Compound  Symmetry  Case  Theory  Remark  Ionisation energy [eV]  measured
MgCl2  -  2D sheet  rev-vdW-DF2  -  8.83  -
monoclinic Zr2Se3S3  Pm  2D sheet, 1 layer  PBE0@PBE  doubtful  6.02  -
hexagonal ZnMgSe2  P6_3mc  (10-10)-oriented surface, 7.2 Å film  PBE+D3(BJ)  -  5.96  -
CsCl-type RbI  Pm-3m  (110)-oriented surface, 12.3 Å film  DFT (PBEsol)  -  4.97  RbI (Fm-3m): ionisation energy 7.3 eV (photoemission threshold)
wurtzite AlN  P6_3mc  (10-10)-oriented surface, 5.4 Å film  PBEsol+D3(BJ)  -  5.75  AlN (P63mc): ionisation energy 9.5 eV (air-exposed epitaxial film, unchanged after sputter and anneal, synchrotron ARUPS)
trigonal Al2GaP2As  P3m1  (11-20)-oriented surface, 7.8 Å film  revPBE+D3(BJ)  -  5.41  -
orthorhombic GeSe2  Fdd2  (100)-oriented surface, 9.8 Å film  DFT (PBE)  -  5.45  -
TiNiSi  F-43m  (110) surface, 9.8 Å film  DFT (PBEsol)  -  4.18  -
rhombohedral Al2Ga3P2As3  R3m  (11-20)-oriented surface, 8.0 Å film  PBE+D3  -  5.31  -
2H-Ge  -  (10-10)-oriented surface, 6.9 Å film, hydrogen-capped  r2SCAN+rVV10  -  4.62  -
α-LiFeO2-type InLiO2  -  (100)-oriented surface, 10.8 Å film  HSE06@PBE  -  6.60  -
rhombohedral SnPbSSe  R3m  (11-20)-oriented surface, 6.3 Å film  DFT (PBEsol)  -  4.27  -